DFT results

BeCuGaSe₃ (beryllium copper gallium selenide) in Cc, no. 9
functional: DFT-r2SCAN
remark: doubtful
hole mass (harmonic mean over directions): 0.441 m_e

BaInAlO₄ (barium indium aluminum oxide) in I4mm, no. 107
functional: vdW-DF-cx
hole mass (harmonic mean over directions): 1.642 m_e